Calculated properties

rhombohedral Sr6Os2ON6 in R-3
functional: r2SCAN meta-GGA
principal component of the electric field gradient at the osmium site: 33.9 ×10²¹ V/m²
η of the EFG at Os: 0.00

triclinic CoPdTe6 in P-1
functional: r2SCAN meta-GGA
principal component of the electric field gradient at the cobalt site: -1.17 ×10²¹ V/m²
η of the EFG at Co: 0.85
Co quadrupolar coupling magnitude: 11.9 MHz
highest-frequency Co NQR line: 2.35 MHz
principal component of the electric field gradient at the palladium site: 1.31 ×10²¹ V/m²
η of the EFG at Pd: 0.17

hexagonal Hf3RhIrCuAl3 in P-6
functional: r2SCAN meta-GGA
principal component of the electric field gradient at the iridium site: 41.4 ×10²¹ V/m²
η of the EFG at Ir: 0.00
Ir quadrupolar coupling magnitude: 817 MHz
highest-frequency Ir NQR line: 409 MHz

monoclinic Y8RuAu2 in C2/m
functional: r2SCAN meta-GGA
principal component of the electric field gradient at the gold site: -20.5 ×10²¹ V/m²
η of the EFG at Au: 0.47